{"formula": "tetragonal MnPd12Ag3", "sg": "P4/mmm", "xc": "r2SCAN meta-GGA", "m(Mn) [Bohr magnetons]": 4.18}
{"formula": "monoclinic CrIrBr6", "sg": "C2", "xc": "r2SCAN+U+rVV10", "m(Cr) [Bohr magnetons]": 2.91}
{"formula": "monoclinic Ag(NO3)2", "sg": "P21/c", "xc": "r2SCAN+rVV10", "m(Ag) [Bohr magnetons]": 0.45}
{"formula": "L12 MnNi3", "xc": "r2SCAN meta-GGA", "m(Mn) [Bohr magnetons]": 3.54, "m(Ni) [Bohr magnetons]": 0.74, "experiment": "ordered moment 3.15 μB (for Mn, atomically ordered alloy, approximate value), ordered moment 0.3 μB (powder, for Ni, ordered, W = 0.905, neutron diffraction)"}
{"formula": "monoclinic CaEuI4", "sg": "P2/m", "xc": "r2SCAN+rVV10", "m(Eu) [Bohr magnetons]": 6.93}
{"formula": "CaPt2O4", "sg": "P42/mmc", "xc": "r2SCAN meta-GGA", "m(Pt) [Bohr magnetons]": 0.10, "m(O) [Bohr magnetons]": 0.06}
{"formula": "cubic Sr4MgFe3O12", "sg": "Im-3m", "xc": "r2SCAN meta-GGA", "m(Fe) [Bohr magnetons]": 2.64}
{"formula": "monoclinic CoMn4O8", "sg": "C2/m", "xc": "r2SCAN+U", "m(Co) [Bohr magnetons]": 0.07}
{"formula": "monoclinic PuIBr", "sg": "C2/m", "xc": "r2SCAN+rVV10", "m(Pu) [Bohr magnetons]": 5.29, "m(I) [Bohr magnetons]": -0.04}
{"formula": "In2UI4Cl2", "sg": "C2/m", "xc": "r2SCAN+rVV10", "m(U) [Bohr magnetons]": 1.88, "m(Cl) [Bohr magnetons]": -0.04}
{"formula": "monoclinic PdTiTe4", "sg": "P2/m", "xc": "r2SCAN+rVV10", "m(Pd) [Bohr magnetons]": 0.04, "m(Ti) [Bohr magnetons]": 0.14}
{"formula": "rhombohedral CuPS3", "sg": "R-3", "xc": "r2SCAN+rVV10", "m(Cu) [Bohr magnetons]": 0.39, "m(S) [Bohr magnetons]": 0.11}